According to BEEF-vdW, the neutral Y vacancy in Mg3Y3AgZn2 (P31m) (vs. pure elements, 27 atoms/cell) has a formation energy E_f of 2.4 eV.
At the vdW-DF-cx level, Zr3Fe2Rh (P4/mmm) shows a magnetic moment per atom of 0.2 μB/atom.
According to HSE06, Au substituting for Cu (14-fold site) in WRuCu2Al6 (C2) (1 in 6) has a ΔE_sub of -0.5 eV.
According to r2SCAN+rVV10, TaSn3Te4S2Se2 (Pm) has an atomic volume of 29 Å³/atom.
According to r²SCAN, CaHfIr(100) (P4/nmm) (slab thickness = 4.5 Å) has a surface energy per unit area of 1.1 J/m^2.
At the r2SCAN+D3(BJ) level, Sb substituting for Se (site 1 of 9) in Hf3Zr2SSe9 (P3m1) (1 in 36) (remark: doubtful: the moment doesn't fit the electron count, so bands are partly filled on this k-mesh) shows a net magnetic moment of the simulation cell (spin only) of 0.556 μB and a maximum local spin moment of 0.194 μB.
At the HISS level, MgPtPd4(100) (Cmmm) (slab thickness = 5.9 Å) shows a theoretical band gap of 0.0 eV.
At the DD-RSH-CAM level, a Sr-on-Ca substitution in cubic monocalcium silicate perovskite (x_Sr = 12.5%) shows a theoretical largest energy gap near the Fermi level of 7.492 eV and a theoretical HOMO-LUMO gap of 7.492 eV.
At the PBEsol level, MgScPd4Ga2(10-10) (R-3m) (slab thickness = 6.4 Å) shows a surface energy per unit area of 1.5 J/m^2.
According to r²SCAN, Co2Pd2Ni5 (C2/m) has an atomic volume of 12 Å³/atom.
According to r²SCAN, the (100) surface of Sn2HgBi2 (P4/mbm) (8.6 Å film) (remark: doubtful) has an electronic density of states near the Fermi level (within about 0.2 eV) of 0.394 states/eV per atom.
According to r²SCAN, ordered RbMg0.5Cd0.5F3(110) (Fm-3m) (slab thickness = 9.0 Å) has a surface energy per unit area of 0.9 J/m^2.
At the MACE-MPA-0 (machine-learned potential) level, In6GaB3P4As6 (C2) shows a formation energy from the elements of 0.0 eV atom⁻¹.
At the r²SCAN level, Ti4Ni2P3(010) (Amm2) (slab thickness = 5.4 Å) shows an avg. NN distance r_NN of 2.362 angstrom, a slab thickness d between the centres of the outermost atoms of 4.108 angstrom and a closest atom–atom distance of 2.242 angstrom.
At the HSE06 level, NaAgN2O4(100) (Fdd2) (slab thickness = 5.8 Å) (remark: doubtful: the cells may differ in a second way, such as a distortion that only some of them made, so their differences needn't come from the stated change) shows an EA of 2.9 eV.
At the LDA level, a neutral Se-on-S antisite in Ba4SSe3 (R-3m) (32-atom cell, from the pure elements) (remark: doubtful: it includes the strain energy of another functional's geometry) shows a formation energy E_f of 0.2 eV.